At the HSE level, γ-Si3N4 shows a calculated band gap E_g of 4.8 eV. In the lab, Si3N4 (Fd-3m) shows a band gap of 5.05 eV (γ, spinel, direct).
At the HSE level, ScNbNi2Sn2 (R3m) shows a calculated band gap E_g of 0.6 eV.